Calculated properties

formula  space group  system  method  remark  result
initially bare CoSi2(111), ending in a Si-Co-Si trilayer, after adsorbing 12.8 H per nm²  -  reaction 1/2 H2(g) → H(surface), 1.10 nm² cell  RPBE//r2SCAN+rVV10  not checked against measurements  average ΔE of reaction over the coverage range from zero to the present coverage -0.20 eV; average reaction energy from 8.2 per nm² to this coverage -0.06 eV
the gas-phase reaction ScCl2(OH) → ScCl2 + OH  -  -  a collision-limit estimate on ωB97M(2)//PBE0-D3(BJ)  not checked against measurements  log10(k∞,max/s⁻¹) at 200 °C -41.9; log10(k∞,max/s⁻¹) at 300 °C -31.6; log10(k∞,max/s⁻¹) at 400 °C -24.4
bare (110) face of tungsten  -  inhibitor layer of butanal (bound by butanal → C4H7O* + ½ H2), in-plane cell area 1.48 nm²  r2SCAN+rVV10  this method missed its lab check on layers' densities and losses  incremental reaction energy per molecule from 4 to 4.7 molecules per nm² -0.26 eV
hydrogenated amorphous silicon carbide (SiC:H) with 42% H (modelled as Si40C44H60)  -  reaction Si-H + H2 → Si-H + H2 of one molecule with one Si-H bond, at one 1.5 Å bond picked as typical, with the attacked Si bonded to 1 H and 3 C, and the leaving H to 1 Si  PBE0-D3(BJ) on r2SCAN+rVV10 geometries  barely checked against measurements; the glass is a bond-switching model; other bonds change too; probably about 0.2 eV too low, to judge by coupled cluster on molecules  reaction barrier measured from the free molecule and the empty glass 2.55 eV; energy barrier relative to the most stable pre-reaction complex at the bond 2.18 eV
the gas-phase dissociative ionization e⁻ + SiF2(OMe) → SiF(OMe)⁺ + F + 2 e⁻  -  -  ωB97M-V//ωB97X-D3(BJ)  not checked against measurements  reaction threshold energy from thermochemistry at 0 K 13.84 eV
surface reaction TiF4(ads) + SiI3(ads) → TiF3(ads) + SiFI3(ads) on Si-terminated C54 TiSi2(111)  -  -  rev-vdW-DF2  this method missed its lab check; DFT didn't follow the whole path; further bonds break past the saddle  barrier height from the separately adsorbed reactants 0.88 eV
AlH(N(CH3)3)* dissociation to Al(N(CH3)3)* and H* on the Pt(111) surface  -  -  RPBE//rev-vdW-DF2  this method puts whole depositions too far uphill; a pose with a barely broken bond is lower  reaction energy with each species adsorbed separately -0.75 eV
Al3O3N with an amorphous structure  -  reaction Al-N + H2O → Al-OH + H-N of one molecule with one Al-N bond, at one 1.88 Å bond picked for a low product, with the attacked Al bonded to 4 O and 1 N, and the leaving N to 4 Al at angles of 89°, 109° and 110° to the bond, in the product  r2SCAN+rVV10  a learned potential made the glass; other bonds change too; the molecule splits at another bond first; the attacked bond doesn't fully break  Bader charge on the attacked Al atom 2.52 e; AIM charge on the departing nitrogen atom -1.99 e; QTAIM charge of the molecule's O atom -1.54 e; QTAIM charge of the transferred H atom 0.37 e
sinoite (disilicon dinitride oxide)  -  H interstitial defect, in the most stable geometry along its diffusion pathway  HSE06  a rival form or path lies close; not checked against measurements  relaxation volume for q = -1, E_F at the VBM 4.9 Å³; charge-state -1 relaxation volume, Fermi level pinned to the conduction band edge -4.4 Å³
aqueous [NbO(O2)(OH)2(H2O)2]⁻  -  pentagonal bipyramidal, singlet, ligand bound by 2 O; ligand, in any protonation state: peroxide  B3LYP-D4/C-PCM with 12 explicit outer waters  -  average Nb–O(ligand) bond length 2.006 Å; average niobium–oxo bond length 1.768 Å; mean Nb–O(hydroxo) distance 2.057 Å; average Nb–OH₂ bond length 2.357 Å; number of solute–outer water hydrogen bonds with the solute as donor 5; no. of H-bonds accepted from outer H₂O 9
EuGe2-type calcium disilicide  P-3m1, #164  -  RPBE + Boltzmann transport with electron-phonon scattering  the same calculation in r2SCAN missed its lab check on Hall coefficients for a constant mean free path; the functionals disagree on the Hall coefficient's sign  ordinary Hall coefficient R_0 at 295 K in a weak field parallel to a (negative for electron-like carriers) 7.16 ×10⁻¹⁰ m³/C; ordinary weak-field Hall coefficient at 295 K with the field along the c axis (negative for electron-like carriers) -4.53 ×10⁻¹⁰ m³/C; low-field ordinary Hall constant at 295 K, averaged over field directions (positive if hole-like) 3.26 ×10⁻¹⁰ m³/C; Hall mobility μ_H limited by electron-phonon scattering (T = 295 K, from orientationally averaged quantities) 12 cm²/Vs
the reaction Al(C2H5)F2* → Al(C2H5)F* + F* on Al-terminated Al3Ta(110)  -  -  r2SCAN+rVV10//rev-vdW-DF2  this method puts whole depositions too far uphill  reaction energy with each species adsorbed separately 0.81 eV
*NH3 → *NH2 + *H on C6H6*-precovered Mo(110), 1.1 C6H6* nm⁻²  -  slab cell with a surface area of 1.75 nm²  harmonic transition-state theory on r2SCAN+rVV10//rev-vdW-DF2  the same calculation in rev-vdW-DF2 missed its lab check on clean surfaces' barriers; any barrier to entering the layer is left out  log10 of the probability of reaction per impinging gas molecule at 300 °C, provided the layer does not block it -0.1
isolated neutral La–Bi diatomic system  -  spin-polarized (unrestricted), lowest state found  scalar-relativistic ωB97M-V  unlike r2SCAN's  net unpaired electron count at an internuclear distance of 0.7 Å 4; net unpaired electron count at an internuclear distance of 2.2 Å 0.00
clean Si(001)-2×1, strained by +3.0% in its plane  -  reaction P (adatom) + Si (top layer) → P (top layer) + Si (adatom) (an adatom's exchange into the top layer), 2.51 nm² cell  transition-state theory on r2SCAN+rVV10  not checked against measurements; a bare dimer is flat rather than buckled in some state; a structure isn't fully relaxed; its electronic state is in doubt; on this stretched face a flat dimer may be lower  log10[k(400 °C)/s⁻¹] 5.1; log10[k(600 °C)/s⁻¹] 6.9; log10[k(800 °C)/s⁻¹] 8.1; log10[k(1000 °C)/s⁻¹] 8.9
sp²-bonded amorphous BN  -  reaction B-N + H2 → B-H + H-N of one molecule with one B-N bond, product, from one representative scissile bond (1.44 Å) with the attacked B centre bound to 3 N and the leaving-group N bound to 3 B at 110° and 119° to the scissile bond  r2SCAN+rVV10  the glass is a bond-switching model  leaving-group distance d(B–N_lg) at the attacked B 2.53 Å; interatomic distance from the attacked B center to the attacking H of the reacting molecule 1.18 Å; distance between the molecule's attacking and transferred hydrogen atoms 2.03 Å; d(N_leaving–H_transferred) 1.02 Å